Crystal & Space group & Functional & Result \\
\hline
BaZn(CO3)2 & R-3c & r2SCAN & density 4.32 g/cm³; cohesive energy 5.57 eV/atom \\
Li6Au7Al16 & Fm-3m & PBEsol & density 6.26 g/cm³; states at Fermi level 0.33 per eV per atom \\
AcRu$_{2}$As$_{2}$ & I4/mmm & r2SCAN & density 9.52 g/cm³; energy above competing phases 12 meV/atom; cohesive energy 5.21 eV/atom; states at Fermi level 0.61 per eV per atom \\
MoFeGa$_{6}$ & Pmn2$_{1}$ & r2SCAN & density 6.65 g/cm³; energy above competing phases 96 meV/atom; cohesive energy 3.47 eV/atom; states at Fermi level 0.05 per eV per atom \\